DFT results

crystal; space group; theory; remark; result
MgCl2 (0001)/Cu3TaS4 (110); -; r²SCAN+rVV10 with HSE06 band edges; -; "valence offset (film less substrate) -4.33 eV; conduction offset (film less substrate) -0.176 eV"
TaB (010)/KO (110) interface; -; r²SCAN+rVV10; this method failed a lab check: work of separation; work of separation 3.43 J/m²
KYS2 (0001)/KHoS2 (0001) interface, fit 2; -; r²SCAN+rVV10; -; "work of separation 1.41 J/m²; shortest distance across 3.16 Å; interface dipole -0.00587 eV"
BaSiO3 (001)/InGaN2 (110) [wurtzite (10-10)] interface; -; r²SCAN+rVV10; -; "work of separation 1.47 J/m²; shortest distance across 1.98 Å; interface dipole -1.91 eV"
fcc Co (100)/WP2 (010) interface; -; r²SCAN+rVV10; -; "work of separation 2.78 J/m²; shortest distance across 2.19 Å; contact potential -0.530 eV"
triclinic TiAl5O9; P-1, No. 2; r²SCAN; -; "shear modulus 149 GPa; Young's modulus 374 GPa"
Pnma CaTiO3(010) on P42/nmc HfO2(100); -; r²SCAN+rVV10 with HSE06 band edges; -; "valence offset (film less substrate) 0.419 eV; conduction offset (film less substrate) -1.96 eV"
Al (111)/monoclinic HfO2 (10-1) interface, fit 2; -; r²SCAN+rVV10; -; "shortest distance across 1.80 Å; interface dipole 0.734 eV"
Mn3Fe2CoNi3; P4mm; r²SCAN; -; volume 12.1 Å³ per atom
ZrH2 (101)/InF3 (0001) interface, fit 2; -; r²SCAN+rVV10; -; "shortest distance across 2.16 Å; interface dipole -1.13 eV"
Li2S (110)/Bi2O2Se (103); -; r²SCAN+rVV10 with HSE06 band edges; -; "valence offset (film less substrate) -0.621 eV; conduction offset (film less substrate) 2.76 eV"
Bi2Te2Se (0001)/Bi2Te2S (0001) interface; -; r²SCAN+rVV10; -; "work of separation 0.298 J/m²; shortest distance across 3.87 Å; interface dipole -0.00352 eV"